DFT results

## gallium nitride, complex of a tin-for-gallium substitution and a lithium-for-gallium substitution (Sn_Ga–Li_Ga), charge 0, spin 1/2, about C1 symmetry, nucleus: Ga with 4 N at 1.93 to 1.95 Å, 1.94 Å from the atom with the most spin
PBEsol on HSE06 geometries results
⁶⁹Ga quadrupolar coupling constant C_Q: 9.55 MHz
spin density integrated over the atom's Voronoi cell: -0.001 electrons

## beta-gallium oxide, complex of a zirconium-for-gallium substitution and a calcium-for-gallium substitution (Zr_Ga–Ca_Ga), charge +1, spin 1/2, on the Ga site with 6 O at a mean 2.00 Å and the Ga site with 6 O at a mean 2.00 Å, about C1 symmetry, nucleus: Ga with 4 O at 1.80 to 1.91 Å, 1.91 Å from the atom with the most spin
DFT-HSE06 results
⁶⁹Ga quadrupolar coupling constant C_Q: 37.1 MHz
EFG asymmetry parameter η: 0.30
spin density integrated over the atom's Voronoi cell: -0.005 electrons
site-projected net spin of s character (PAW sphere): -0.004 electrons
integrated p spin density inside the atomic PAW sphere: -0.009 electrons
integrated d spin density inside the atomic PAW sphere: 0.005 electrons